Calculated properties

## Hf(NMe2)4 adsorbed on bare Mo(110), coverage 0.89 per nm², intact
vdW-DF2 results
d_min(Hf_ads-Mo_surf): 3.07 Å